Calculated properties

PBEsol gives chalcopyrite CuAlTe$_{2}$ an average volume per atom of 26.9 Å³/atom.

PBEsol gives Re2AlGaSi2 in P21/m (2 + 2 superlattice) an enthalpy of formation of -0.44 eV per atom.